First-principles data

r2SCAN meta-GGA gives Pb6TeS2Se3 in No. 8 a crystal density of 7.572 g/cc, a mean distance to the closest neighbouring atom of 2.913 Å, an a of 17.25 Å, a unit-cell edge length b of 4.265 Å, a cell parameter along the c axis of 10.70 Å and a conventional unit-cell parameter β of 111.3 °. DFT (PBE) gives In2Ga3AlP6 in No. 6 a crystal density of 3.989 g/cc, a mean distance to the closest neighbouring atom of 2.415 Å, an a of 6.930 Å, a unit-cell edge length b of 3.994 Å, a cell parameter along the c axis of 9.802 Å and a conventional unit-cell parameter β of 90.11 °. DFT (PBE) gives ZnInGaTe4 in No. 82 a crystal density of 5.426 g/cc, a mean distance to the closest neighbouring atom of 2.707 Å, an a of 6.108 Å, a cell parameter along the c axis of 12.47 Å, an In–neighbour distance averaged over the 4 closest atoms of 2.846 Å and a Ga–neighbour distance averaged over the 4 closest atoms of 2.679 Å. DFT (PBE) predicts that ScBiAl2O6 in No. 146 has a crystal density of 6.251 g/cc, a mean distance to the closest neighbouring atom of 1.972 Å, an a of 5.273 Å, a cell parameter along the c axis of 13.37 Å, a Bi–neighbour distance averaged over the 6 closest atoms of 2.397 Å and a Sc–neighbour distance averaged over the 6 closest atoms of 2.174 Å. r2SCAN meta-GGA predicts that HfGe2TiO8 in No. 82 has a crystal density of 6.987 g/cc, a mean distance to the closest neighbouring atom of 1.820 Å, an a of 4.776 Å, a cell parameter along the c axis of 10.41 Å and a Ge–neighbour distance averaged over the 4 closest atoms of 1.773 Å. DFT (PBEsol) predicts that La2Br5Cl in Pm has a crystal density of 5.016 g/cc, a mean distance to the closest neighbouring atom of 3.022 Å, an a of 7.768 Å, a unit-cell edge length b of 4.423 Å, a cell parameter along the c axis of 7.827 Å and a conventional unit-cell parameter β of 118.7 °. DFT-LDA predicts that Ga3Al2As5 in No. 8 has a crystal density of 4.757 g/cc, a mean distance to the closest neighbouring atom of 2.433 Å, an a of 13.19 Å, a unit-cell edge length b of 3.980 Å, a cell parameter along the c axis of 9.743 Å and a conventional unit-cell parameter β of 119.5 °. DFT (PBEsol) predicts that AlIn3P4 in P-43m has a crystal density of 4.279 g/cc, a mean distance to the closest neighbouring atom of 2.445 Å, an a of 5.771 Å, an Al–neighbour distance averaged over the 4 closest atoms of 2.389 Å and an In–neighbour distance averaged over the 4 closest atoms of 2.538 Å.